MgCdZn8Te10 (P1), neutral Zn vacancy (site 2 of 8), 40-atom cell by GGA-PBEsol (remark: doubtful: the moment doesn't fit the electron count, so bands are partly filled on this k-mesh) => net spin moment of the cell 1.181 μB, largest spin moment on one atom 0.116 μB
Ta3TiMo2Pt2 (No. 107) by HSE => density of states within about 0.4 eV of the Fermi level 0.569 states/eV per atom